Computed values

Crystal, Symmetry, Case, Functional, Remark, Result, measured
C3S8, P-1, at 1 GPa, HISS, -, calculated smallest direct gap 2.915 eV; hole mass (harmonic mean over directions) 1.150 m_e, -
AgAlSe2O8, C2/m, at 4 GPa, sX-LDA, -, calculated smallest direct gap 4.573 eV, -
CH8N4O4Te, P-1, -, HSEsol, -, calculated smallest direct gap 4.421 eV; hole mass (harmonic mean over directions) 2.484 m_e, -
As2Te3, Pnma, -, HSE06+D3(BJ), doubtful, calculated smallest direct gap 0.686 eV, As2Te3 (C2/m): band gap 1.0 eV (298 K)
In2Al3AsSb4, Cm, on the lattice of Ga2Al3AsSb4, TPSSh, -, calculated smallest direct gap 1.512 eV, -
RuO4, C2/c, -3% biaxial strain in the (100) plane, HSE06+D3(BJ), -, calculated smallest direct gap 3.494 eV; hole mass (harmonic mean over directions) 2.078 m_e, -
SrMgPF, P4/nmm, -, SCAN+rVV10, -, calculated smallest direct gap 2.138 eV, -
ordered Ga0.4Sc0.6N, C2/m, +1% biaxial strain in the (010) plane, HSE06, -, calculated smallest direct gap 2.707 eV, -
Ba3Lu2Se6, I4/mmm, -, MS0, -, calculated smallest direct gap 1.658 eV, -
Ga2S3, I41md, "+2% uniaxial strain along [001], other dimensions held", mBJ, -, calculated smallest direct gap 3.729 eV, unstrained Ga2S3 (Cc): band gap 3.2 eV
RbNa2TcO4, I-4, -, LDA+U, -, calculated smallest direct gap 0.878 eV, -
Pb4SnSe2Te3, Imm2, -, HSE06, -, calculated smallest direct gap 0.699 eV, -
Ge2Te5, C2/m, -, LAK, -, calculated smallest direct gap 0.158 eV, -
LiBGeS4, I-4, -, vdW-DF-cx, -, calculated smallest direct gap 2.861 eV, -
SNF, P-421c, -, evGW0@r2SCAN, -, calculated smallest direct gap 6.495 eV; median energy of the optical transitions 12.25 eV, -
Mg2SnSiAs4, I-4, -, DD-RSH-CAM, -, calculated smallest direct gap 1.775 eV; median energy of the optical transitions 4.442 eV, -
Al2PAs, R3m, -, GW (G0W0 from r2SCAN), -, calculated smallest direct gap 3.160 eV, -
ordered BiSbS0.5Te2.5, R3m, -, r2SCAN+D3(BJ), -, calculated smallest direct gap 0.538 eV, -
Li4Ba2SrCaP4, C2/m, -0.75% uniaxial strain along [100], HSE06, -, "calculated smallest direct gap 1.687 eV; energy relative to the unstrained cell 0.272 meV/atom; uniaxial stress, positive in tension -0.481 GPa", -
Mo3S4Se2, Cm, at 2 GPa, GW (G0W0 from HSE06), -, calculated smallest direct gap 1.690 eV, -
CuInSnTeSe3, P1, -, TPSSh, -, calculated smallest direct gap 1.011 eV, -
MgCdZnSe3, P63mc, at 3 GPa, evGW0@r2SCAN, -, calculated smallest direct gap 2.596 eV; median energy of the optical transitions 7.147 eV, -
ordered Zr0.75Ti0.25Se2, P-43m, -, HSE12, -, calculated smallest direct gap 1.345 eV, -
Mg4Ge3Se5Te2, R3m, -1% biaxial strain in the (0001) plane, LDA, -, calculated smallest direct gap 0.978 eV, -
Ca4TiN4, P-1, "-3% uniaxial strain along [001], other dimensions held", HSE06, -, calculated smallest direct gap 2.730 eV, -
Pb2HfSnO6, P4/mmm, -, PBEsol, -, calculated smallest direct gap 2.407 eV, -
BaNiF6, R-3m, +1.5% biaxial strain in the (0001) plane, PBEsol, -, calculated smallest direct gap 1.443 eV, -
CuCd2GaTe4, I-42m, -, GAM, -, calculated smallest direct gap 0.251 eV, -
C4H6N2S2Ge, Pmmn, -, HISS, -, calculated smallest direct gap 5.135 eV, -
CaPtO3, P6322, -, GW (G0W0 from r2SCAN), -, calculated smallest direct gap 4.453 eV, -
SrLa2S2F4, I4/mmm, -, HSE06, -, calculated smallest direct gap 2.690 eV, -
C22H24S2, P-1, at 1.5 GPa, GW (G0W0 from r2SCAN), -, calculated smallest direct gap 4.335 eV, -